tetragonal RuPtNi2 (P4/mmm, No. 123), Au dopant on a Pt site (Au_Pt), site fraction 1/8 by MVS -> electronic density of states near the Fermi level (within about 0.4 eV) 1.234 states/eV per atom
tetragonal SrMgTiPt2 (I-4m2, No. 119), Ca dopant on a Mg site (Ca_Mg), site fraction 1/5 by PBEsol -> energy of substitution 0.65 eV
Ti4InBiN2 (P-6m2) by N12 -> electronic density of states near the Fermi level (within about 0.2 eV) 0.682 states/eV per atom
tetragonal V8W (I4/mmm, No. 139), Nb dopant on a vanadium site (Nb_V) (14-fold site), site fraction 1/24 by WC -> electronic density of states near the Fermi level (within about 0.4 eV) 1.458 states/eV per atom
tetragonal Cu2ZnGaTe4 (I-42m, No. 121), Mn dopant on a Cu site (Mn_Cu), site fraction 1/8 by PBEsol+DMFT -> maximum dynamically screened moment of a d shell in the paramagnetic state 4.255 μB, maximum equal-time d-shell moment 4.310 μB
Mn2Ge (P63/mmc) by r2SCAN -> a-axis length 4.246 Å, length of lattice vector c 5.288 Å
(11-20)-oriented hexagonal Ir3Co surface (P-6m2, No. 187), film thickness 8.1 Å by HSE06 -> net spin moment 0.70 μ_B/atom
orthorhombic Zr4TiZn (Cmmm, No. 65), neutral Zr vacancy defect (Vac_Zr) (site 1 of 2), 36-atom cell, μi = μi(pure element) by HSE06 (remark: doubtful: it includes the strain energy of another functional's geometry) -> formation energy 2.33 eV